Computed values

Mn3OF5 (C2/m) / PBEsol+DMFT at 600 K, paramagnetic / largest equal-time local moment along one axis in DMFT: 4.93 μB / largest long-time local moment (z component, paramagnetic DMFT): 4.93 μB / Eg (DMFT, paramagnetic): 3.11 eV
tetragonal Ir2ScO6 (P4_2/mnm) / r2SCAN meta-GGA / enthalpy of formation: -1.69 eV/atom